Computed values

At the LAK on r2SCAN geometries level, rutile GeO$_{2}$ (P42/mnm) doped with Mo on 4.17% of the Ge sites (1.5×10²¹ cm⁻³) (periodic array of neutral dopants, at the undoped r2SCAN lattice, no spin-orbit coupling) (remark: not checked against measurements) shows a mean energy of the second-lowest minority-spin Mo d level in the conduction band above the valence band edge of 4.43 eV, a band bottom of the second-lowest minority spin Mo d resonance in the conduction band relative to E$_{V}$ of 4.31 eV, a top of the second-lowest minority-spin Mo d state within the conduction band, measured from the VBM of 4.56 eV, an occupation of the second-lowest Mo-d state within the conduction band (minority-spin channel) of 0.0 % and a molybdenum fraction of the second-lowest minority-spin Mo d-derived level in the conduction band of 70 %.